According to transition-state theory on HSE06-D3(BJ)//r²SCAN+rVV10, the reaction O-H* + MoO2Cl2 → O-MoO2Cl* + HCl at a full inhibitor layer of aniline (bound by aniline + NH2* → C6H6N* + NH3; 3.8 per nm²) on aminated m-HfO<sub>2</sub>(001) with 3.8 bridging NH<sub>2</sub>/nm² and 3.8 bridging OH/nm² (1.06 nm² cell, gas at 10 Pa) (remark: not checked against measurements; from a constrained structure, not a true saddle; other bonds change too; the slab has a lower form; with estimated vibrations) has a log10 of the net rate per site in s⁻¹, ignoring competing reactions (250 °C) of -12.5, a log10 of the net rate per site in s⁻¹, ignoring competing reactions (400 °C) of -9.9 and a log10 of the net rate per site in s⁻¹, ignoring competing reactions (550 °C) of -8.2.